First-principles data

Calculations on an O atom (bonded to 2 In and 1 Zn; 3.16 Å from the defect) at an O vacancy (charge +2; the missing O was bonded to 1 In, 1 Ga and 2 Zn; nearest metals Zn at 2.0 Å, Ga at 2.1 Å, In at 2.3 Å, Zn at 2.8 Å and Zn at 3.0 Å) in amorphous multicomponent oxide with In, Ga and Zn cations in a mole ratio of 5:1:6 with HSE06 on r2SCAN geometries (remark: such values missed their lab check; a learned potential made the glass) yield a quadrupole coupling C_Q of ¹⁷O of 5.40 MHz. With transition-state theory on optB88-vdW//r2SCAN+rVV10, we obtain for the reaction Ru(EtCp)2 → Ru(EtCp)* + EtCp* (Ru(EtCp)2 = bis(ethylcyclopentadienyl)ruthenium) at a full inhibitor layer of butanethiol (bound by BuSH → C4H9* + S* + ½ H2; 2.7 per nm²) on pristine W(110) (1.48 nm² cell, gas at 10 Pa) (remark: not checked against measurements; a structure isn't fully relaxed; from a constrained structure, not a true saddle; the inhibitors move aside, over an unknown barrier; with estimated vibrations) a log10 of the rate constant of the reaction from the adsorbed state in s⁻¹ (250 °C) of -25.9. Calculations on LuNi4B in P6/mmm with RPBE (remark: not checked against measurements) yield a Fermi surface area summed over both spins of 19.5 Å⁻², a mean Fermi velocity of 4.06 ×10⁵ m/s and a density of states at the Fermi level of 0.410 states/(eV atom). With r2SCAN+rVV10//rev-vdW-DF2, we obtain for Ir(cyclo-C(CHCH₃)CHCHCHCH)(CO)₂* → Ir(CO)₂* + cyclo-C(CHCH₃)CHCHCHCH* on Ir(111) (remark: the same calculation in rev-vdW-DF2 missed its lab check) an activation barrier from the adsorbed reactant of 0.68 eV.